Sr2Ga2Sn3 intermetallic (C2/m, monoclinic) by DFT (r2SCAN) -> average Bader volume of Sr 20.5 Å^3, average Bader volume of Ga 23.1 Å^3, average Bader volume of Sn 34.4 Å^3
silver palladium telluride (AgPd2Te4) (P2/m, monoclinic) by r2SCAN+rVV10 -> stiffness coefficient c44 22.1 GPa, stiffness coefficient c55 16.7 GPa, stiffness coefficient c66 18.8 GPa, stiffness coefficient c15 -10.1 GPa, stiffness coefficient c25 0.2 GPa, stiffness coefficient c35 -8.0 GPa